First-principles data

(Ge2O)≡Al in place of (Ge2O)≡Ge• near the GeO₂/Ge(001) interface, 0.8 angstroms inside the germanium from interface 1 | r²SCAN (remark: one site in one model; one charge is only metastable; the defect moves or rebonds away from this site; the same calculation in HSE06 missed its lab check) | Et − Ev (-1/-2), Ge: -0.93 eV